| formula | system | functional | mean Bader charge before the modification (surface Zr bonded to 1 Br of the added atoms) [e] | mean Bader charge after the modification (surface Zr bonded to 1 Br of the added atoms) [e] | mean length of the intact back bonds to O before the modification (surface Zr bonded to 1 Br of the added atoms) [Å] | mean length of the intact back bonds to O after the modification (surface Zr bonded to 1 Br of the added atoms) [Å] |
|---|---|---|---|---|---|---|
| hydroxylated monoclinic ZrO₂(001) surface bearing 7.5 bridging OH/nm², after 5.6 OH/nm² were substituted by Br | 1.07 nm² surface cell | r²SCAN+rVV10 | 2.67 | 2.61 | 2.158 | 2.122 |